Computed values

## tetragonal BaLa₂PtO₅ [P4/mbm, tetragonal]
DFT (r2SCAN) results
net magnetization: 0.00 Bohr magnetons per atom

## hexagonal V₂AlN [P6₃/mmc, hexagonal]
DFT (r2SCAN) results
net magnetization: 0.00 Bohr magnetons per atom